First-principles data

* Pb4SSe2Te (P4/mmm): PBEsol volume 29.1 Å³ per atom
* Au₃Ag (P6₃/mmc), neutral Ag monovacancy (V_Ag), simulation box of 24 atoms: r2SCAN (remark: doubtful) density of states within about 0.4 eV of the Fermi level 0.242 states/eV per atom